{"formula": "gaseous ZnMe(OCH2CF3)", "case": "name: methyl(2,2,2-trifluoroethoxo)zinc", "xc": "binary-encounter-Bethe (BEB) theory on G0W0 levels//ωB97X-D3(BJ)", "remark": "not checked against measurements", "total electron-impact ionization cross section at 12 eV [Å²]": 0.270, "total electron-impact ionization cross section at 15 eV [Å²]": 1.08, "total electron-impact ionization cross section at 20 eV [Å²]": 3.48, "total electron-impact ionization cross section at 30 eV [Å²]": 7.96, "total electron-impact ionization cross section at 50 eV [Å²]": 12.6, "total electron-impact ionization cross section at 70 eV [Å²]": 14.3}
{"formula": "gaseous ZnCl2(PH3)", "case": "name: dichloro(phosphine)zinc", "xc": "binary-encounter-Bethe (BEB) theory on G0W0 levels//ωB97X-D3(BJ)", "remark": "not checked against measurements", "total electron-impact ionization cross section at 12 eV [Å²]": 0.454, "total electron-impact ionization cross section at 15 eV [Å²]": 2.37, "total electron-impact ionization cross section at 20 eV [Å²]": 5.70, "total electron-impact ionization cross section at 30 eV [Å²]": 10.3, "total electron-impact ionization cross section at 50 eV [Å²]": 13.9, "total electron-impact ionization cross section at 70 eV [Å²]": 14.6}
{"formula": "gaseous Mg(OAc)2", "case": "name: bis(acetato)magnesium", "xc": "binary-encounter-Bethe (BEB) theory on Hartree-Fock orbitals with an ωB97M-V threshold", "remark": "not checked against measurements", "total electron-impact ionization cross section at 12 eV [Å²]": 0.126, "total electron-impact ionization cross section at 15 eV [Å²]": 0.949}
{"formula": "gaseous CrO2Cl", "case": "name: chlorodioxochromium", "xc": "binary-encounter-Bethe (BEB) theory on G0W0 levels//ωB97X-D3(BJ)", "remark": "not checked against measurements", "total electron-impact ionization cross section at 12 eV [Å²]": 0.0162, "total electron-impact ionization cross section at 15 eV [Å²]": 0.733, "total electron-impact ionization cross section at 20 eV [Å²]": 2.75, "total electron-impact ionization cross section at 30 eV [Å²]": 5.58, "total electron-impact ionization cross section at 50 eV [Å²]": 8.26, "total electron-impact ionization cross section at 70 eV [Å²]": 9.10}
{"formula": "gaseous YCl3", "case": "name: yttrium trichloride", "xc": "binary-encounter-Bethe (BEB) theory on G0W0 levels//ωB97X-D3(BJ)", "remark": "not checked against measurements", "total electron-impact ionization cross section at 12 eV [Å²]": 0.0420, "total electron-impact ionization cross section at 15 eV [Å²]": 2.45, "total electron-impact ionization cross section at 20 eV [Å²]": 6.19, "total electron-impact ionization cross section at 30 eV [Å²]": 10.7, "total electron-impact ionization cross section at 50 eV [Å²]": 14.1, "total electron-impact ionization cross section at 70 eV [Å²]": 14.6}
{"formula": "gaseous GaBr2I", "case": "name: dibromoiodogallium", "xc": "binary-encounter-Bethe (BEB) theory on G0W0 levels//ωB97X-D3(BJ)", "remark": "not checked against measurements", "total electron-impact ionization cross section at 12 eV [Å²]": 0.936, "total electron-impact ionization cross section at 15 eV [Å²]": 3.93, "total electron-impact ionization cross section at 20 eV [Å²]": 8.16, "total electron-impact ionization cross section at 30 eV [Å²]": 13.0, "total electron-impact ionization cross section at 50 eV [Å²]": 16.0, "total electron-impact ionization cross section at 70 eV [Å²]": 16.1}
{"formula": "gaseous NiCl2", "case": "name: nickel dichloride", "xc": "binary-encounter-Bethe (BEB) theory on G0W0 levels//ωB97X-D3(BJ)", "remark": "not checked against measurements", "total electron-impact ionization cross section at 12 eV [Å²]": 0.0110, "total electron-impact ionization cross section at 15 eV [Å²]": 1.19, "total electron-impact ionization cross section at 20 eV [Å²]": 3.38, "total electron-impact ionization cross section at 30 eV [Å²]": 6.30, "total electron-impact ionization cross section at 50 eV [Å²]": 8.82, "total electron-impact ionization cross section at 70 eV [Å²]": 9.44}
{"formula": "gaseous SiHFBr2", "case": "name: dibromofluorosilane", "xc": "binary-encounter-Bethe (BEB) theory on G0W0 levels//ωB97X-D3(BJ)", "remark": "not checked against measurements", "total electron-impact ionization cross section at 12 eV [Å²]": 0.195, "total electron-impact ionization cross section at 15 eV [Å²]": 1.81, "total electron-impact ionization cross section at 20 eV [Å²]": 4.65, "total electron-impact ionization cross section at 30 eV [Å²]": 8.53, "total electron-impact ionization cross section at 50 eV [Å²]": 11.5, "total electron-impact ionization cross section at 70 eV [Å²]": 12.0}
{"formula": "gaseous InF", "case": "name: indium monofluoride", "xc": "binary-encounter-Bethe (BEB) theory on G0W0 levels//ωB97X-D3(BJ)", "remark": "not checked against measurements", "total electron-impact ionization cross section at 12 eV [Å²]": 0.246, "total electron-impact ionization cross section at 15 eV [Å²]": 0.843, "total electron-impact ionization cross section at 20 eV [Å²]": 1.87, "total electron-impact ionization cross section at 30 eV [Å²]": 3.32, "total electron-impact ionization cross section at 50 eV [Å²]": 4.88, "total electron-impact ionization cross section at 70 eV [Å²]": 5.43}
{"formula": "gaseous SbCl2(OtBu)", "case": "name: (tert-butoxo)dichloroantimony", "xc": "binary-encounter-Bethe (BEB) theory on Hartree-Fock orbitals with an ωB97M-V threshold", "remark": "not checked against measurements", "total electron-impact ionization cross section at 12 eV [Å²]": 0.588, "total electron-impact ionization cross section at 15 eV [Å²]": 2.56, "total electron-impact ionization cross section at 20 eV [Å²]": 7.54, "total electron-impact ionization cross section at 30 eV [Å²]": 14.7, "total electron-impact ionization cross section at 50 eV [Å²]": 20.7, "total electron-impact ionization cross section at 70 eV [Å²]": 21.9}
{"formula": "gaseous Sb(NCO)3", "case": "name: tris(isocyanato)antimony", "xc": "binary-encounter-Bethe (BEB) theory on G0W0 levels//ωB97X-D3(BJ)", "remark": "not checked against measurements", "total electron-impact ionization cross section at 12 eV [Å²]": 0.194, "total electron-impact ionization cross section at 15 eV [Å²]": 1.54, "total electron-impact ionization cross section at 20 eV [Å²]": 4.67, "total electron-impact ionization cross section at 30 eV [Å²]": 10.1, "total electron-impact ionization cross section at 50 eV [Å²]": 15.3, "total electron-impact ionization cross section at 70 eV [Å²]": 16.9}
{"formula": "gaseous CoH2F", "case": "name: fluorodihydridocobalt", "xc": "binary-encounter-Bethe (BEB) theory on Hartree-Fock orbitals with an ωB97M-V threshold", "remark": "not checked against measurements; its ionization threshold is unsure; a ground state's spin is unsure; a species has a lower, rearranged form", "total electron-impact ionization cross section at 12 eV [Å²]": 0.0626, "total electron-impact ionization cross section at 15 eV [Å²]": 0.337}
{"formula": "gaseous NbO(OMe)3", "case": "name: trimethoxooxoniobium", "xc": "binary-encounter-Bethe (BEB) theory on G0W0 levels//ωB97X-D3(BJ)", "remark": "not checked against measurements", "total electron-impact ionization cross section at 12 eV [Å²]": 0.468, "total electron-impact ionization cross section at 15 eV [Å²]": 2.31, "total electron-impact ionization cross section at 20 eV [Å²]": 6.55, "total electron-impact ionization cross section at 30 eV [Å²]": 12.9, "total electron-impact ionization cross section at 50 eV [Å²]": 18.7, "total electron-impact ionization cross section at 70 eV [Å²]": 20.4}
{"formula": "gaseous TiF4(C2H4)", "case": "name: (ethylene)tetrafluorotitanium", "xc": "binary-encounter-Bethe (BEB) theory on G0W0 levels//ωB97X-D3(BJ)", "remark": "not checked against measurements", "total electron-impact ionization cross section at 12 eV [Å²]": 0.0567, "total electron-impact ionization cross section at 15 eV [Å²]": 0.417, "total electron-impact ionization cross section at 20 eV [Å²]": 2.60, "total electron-impact ionization cross section at 30 eV [Å²]": 6.70, "total electron-impact ionization cross section at 50 eV [Å²]": 10.8, "total electron-impact ionization cross section at 70 eV [Å²]": 12.3}
{"formula": "gaseous SiMe3(hfac)", "case": "name: (hexafluoroacetylacetonato)trimethylsilane", "xc": "binary-encounter-Bethe (BEB) theory on Hartree-Fock orbitals with an ωB97M-V threshold", "remark": "not checked against measurements", "total electron-impact ionization cross section at 12 eV [Å²]": 0.220, "total electron-impact ionization cross section at 15 eV [Å²]": 1.19, "total electron-impact ionization cross section at 20 eV [Å²]": 4.91, "total electron-impact ionization cross section at 30 eV [Å²]": 12.9, "total electron-impact ionization cross section at 50 eV [Å²]": 21.5, "total electron-impact ionization cross section at 70 eV [Å²]": 24.6}
{"formula": "gaseous NHBr", "case": "name: bromohydridonitrogen", "xc": "binary-encounter-Bethe (BEB) theory on Hartree-Fock orbitals with an ωB97M-V threshold", "remark": "not checked against measurements", "total electron-impact ionization cross section at 12 eV [Å²]": 0.283, "total electron-impact ionization cross section at 15 eV [Å²]": 1.06}
{"formula": "gaseous TiCl3(OtBu)", "case": "name: (tert-butoxo)trichlorotitanium", "xc": "binary-encounter-Bethe (BEB) theory on G0W0 levels//ωB97X-D3(BJ)", "remark": "not checked against measurements", "total electron-impact ionization cross section at 12 eV [Å²]": 0.224, "total electron-impact ionization cross section at 15 eV [Å²]": 3.04, "total electron-impact ionization cross section at 20 eV [Å²]": 9.16, "total electron-impact ionization cross section at 30 eV [Å²]": 17.7, "total electron-impact ionization cross section at 50 eV [Å²]": 24.7, "total electron-impact ionization cross section at 70 eV [Å²]": 26.2}
{"formula": "gaseous i-C4H10", "case": "name: isobutane", "xc": "binary-encounter-Bethe (BEB) theory on G0W0 levels//ωB97X-D3(BJ)", "remark": "not checked against measurements", "total electron-impact ionization cross section at 12 eV [Å²]": 0.0289, "total electron-impact ionization cross section at 15 eV [Å²]": 1.11, "total electron-impact ionization cross section at 20 eV [Å²]": 3.93, "total electron-impact ionization cross section at 30 eV [Å²]": 8.10, "total electron-impact ionization cross section at 50 eV [Å²]": 11.4, "total electron-impact ionization cross section at 70 eV [Å²]": 12.1}
{"formula": "gaseous AlH2(CF3)", "case": "name: dihydrido(trifluoromethyl)aluminium", "xc": "binary-encounter-Bethe (BEB) theory on Hartree-Fock orbitals with an ωB97M-V threshold", "remark": "not checked against measurements", "total electron-impact ionization cross section at 12 eV [Å²]": 0.0464, "total electron-impact ionization cross section at 15 eV [Å²]": 0.545, "total electron-impact ionization cross section at 20 eV [Å²]": 1.72}
{"formula": "gaseous hfac", "case": "name: the neutral radical of the hexafluoroacetylacetonato ligand", "xc": "binary-encounter-Bethe (BEB) theory on Hartree-Fock orbitals with an ωB97M-V threshold", "remark": "not checked against measurements", "total electron-impact ionization cross section at 12 eV [Å²]": 0.0212, "total electron-impact ionization cross section at 15 eV [Å²]": 0.225, "total electron-impact ionization cross section at 20 eV [Å²]": 1.28}
{"formula": "gaseous AlMeCl2", "case": "name: dichloro(methyl)aluminium", "xc": "binary-encounter-Bethe (BEB) theory on G0W0 levels//ωB97X-D3(BJ)", "remark": "not checked against measurements", "total electron-impact ionization cross section at 12 eV [Å²]": 0.0667, "total electron-impact ionization cross section at 15 eV [Å²]": 1.55, "total electron-impact ionization cross section at 20 eV [Å²]": 4.85, "total electron-impact ionization cross section at 30 eV [Å²]": 9.09, "total electron-impact ionization cross section at 50 eV [Å²]": 12.2, "total electron-impact ionization cross section at 70 eV [Å²]": 12.7}
{"formula": "gaseous C2F5Br", "case": "name: bromopentafluoroethane", "xc": "binary-encounter-Bethe (BEB) theory on G0W0 levels//ωB97X-D3(BJ)", "remark": "not checked against measurements", "total electron-impact ionization cross section at 12 eV [Å²]": 0.0170, "total electron-impact ionization cross section at 15 eV [Å²]": 0.695, "total electron-impact ionization cross section at 20 eV [Å²]": 2.38, "total electron-impact ionization cross section at 30 eV [Å²]": 6.06, "total electron-impact ionization cross section at 50 eV [Å²]": 10.0, "total electron-impact ionization cross section at 70 eV [Å²]": 11.6}
{"formula": "gaseous TaOCl3", "case": "name: trichlorooxotantalum", "xc": "binary-encounter-Bethe (BEB) theory on Hartree-Fock orbitals with an ωB97M-V threshold", "remark": "not checked against measurements", "total electron-impact ionization cross section at 12 eV [Å²]": 0.00418, "total electron-impact ionization cross section at 15 eV [Å²]": 0.818}
{"formula": "gaseous VOF2", "case": "name: difluorooxovanadium", "xc": "binary-encounter-Bethe (BEB) theory on G0W0 levels//ωB97X-D3(BJ)", "remark": "not checked against measurements", "total electron-impact ionization cross section at 12 eV [Å²]": 0.0241, "total electron-impact ionization cross section at 15 eV [Å²]": 0.207, "total electron-impact ionization cross section at 20 eV [Å²]": 1.43, "total electron-impact ionization cross section at 30 eV [Å²]": 3.53, "total electron-impact ionization cross section at 50 eV [Å²]": 5.71, "total electron-impact ionization cross section at 70 eV [Å²]": 6.65}
{"formula": "gaseous AlH2(OtBu)", "case": "name: (tert-butoxo)dihydridoaluminium", "xc": "binary-encounter-Bethe (BEB) theory on G0W0 levels//ωB97X-D3(BJ)", "remark": "not checked against measurements", "total electron-impact ionization cross section at 12 eV [Å²]": 0.335, "total electron-impact ionization cross section at 15 eV [Å²]": 1.96, "total electron-impact ionization cross section at 20 eV [Å²]": 5.93, "total electron-impact ionization cross section at 30 eV [Å²]": 11.6, "total electron-impact ionization cross section at 50 eV [Å²]": 16.0, "total electron-impact ionization cross section at 70 eV [Å²]": 16.9}